DFT results

LDA on r2SCAN+rVV10 geometries predicts that a cubic ZrO2 (111) slab model (space group P-43m, 5 cation layers, no substrate) (1 HF adsorbed on each surface per 45 Å² cell) (remark: not checked against measurements; the film left that phase as it relaxed, and what it became depends on the search; the bare film was held to its symmetry) has an energy of adsorption on the initially bare film, per HF (negative when energetically favoured) of -2.508 eV.
HSE06 on r2SCAN+rVV10 geometries gives a free-standing (001) slab of polar orthorhombic (Pca21) HfO2 with 2 cation layers (polar axis along c, 2 × (O → 2 F) per face per 26 Å² cell, face polarity as cut) (remark: not checked against measurements; the film left that phase as it relaxed, and what it became depends on the search; rough, as the bare film leaves this phase) an E(products) − E(reactants) per O replaced by 2 F when the clean slab reacts with HF and liberates H2O of -2.216 eV.